DFT results

According to r2SCAN+U, MgMn3(P2O7)2 (space group P21/c) has an effective density of valence states at 300 K of 2.2e+21 per cm³, a distance to the next valence band of its spin of 0.00 eV and a distance to the valence top of the other spin of 0.29 eV. At the r2SCAN+U level, MnAlCrO4 (space group Imma) shows an effective density of valence states at 300 K of 3.7e+19 per cm³, a distance to the next valence band of its spin of 0.02 eV and a distance to the valence top of the other spin of 0.56 eV. At the r2SCAN+U level, pyrochlore V2Dy2O7 shows an effective density of valence states at 300 K of 1.5e+21 per cm³, a distance to the next valence band of its spin of 0.00 eV and a distance to the valence top of the other spin of 1.30 eV. At the r2SCAN+rVV10 level, NpSb2O6 (space group C2/m, #12) shows an effective density of valence states at 300 K of 3.8e+19 per cm³ and a distance to the next valence band of its spin of 0.25 eV. At the r2SCAN+rVV10 level, BiEu2Rb2Sb (space group P4mm, #99) shows an effective density of valence states at 300 K of 6.1e+21 per cm³, a distance to the next valence band of its spin of 0.00 eV and a distance to the valence top of the other spin of 0.99 eV. According to r²SCAN, HgCo(SeCN)4 (space group I-4) has an effective density of valence states at 300 K of 3.4e+20 per cm³, a distance to the next valence band of its spin of 0.00 eV and a distance to the valence top of the other spin of 0.22 eV. At the r2SCAN+rVV10 level, PuYRb2S4 (space group P2/m, #10) shows an effective density of valence states at 300 K of 3.2e+19 per cm³, a distance to the next valence band of its spin of 0.14 eV and a distance to the valence top of the other spin of 1.66 eV. At the r²SCAN level, Sc7Ba7F34 (space group C2/m, #12) shows an effective density of valence states at 300 K of 7.5e+20 per cm³. At the r²SCAN level, NbCr2Ba4S9 (space group P321, #150) shows an effective density of valence states at 300 K of 6.2e+19 per cm³, a distance to the next valence band of its spin of 0.00 eV and a distance to the valence top of the other spin of 0.08 eV. According to r²SCAN, Eu2CN2Cl2 (space group C2/m, #12) has an effective density of valence states at 300 K of 7.7e+20 per cm³ and a distance to the next valence band of its spin of 0.00 eV. According to r²SCAN, CrZnTeO6 (space group P-31c, #163) has an effective density of valence states at 300 K of 2.7e+20 per cm³, a distance to the next valence band of its spin of 0.04 eV and a distance to the valence top of the other spin of 0.88 eV. According to r²SCAN, VRaS3 (space group Cmc2_1, #36) has an effective density of valence states at 300 K of 2.3e+20 per cm³, a distance to the next valence band of its spin of 0.00 eV and a distance to the valence top of the other spin of 0.66 eV.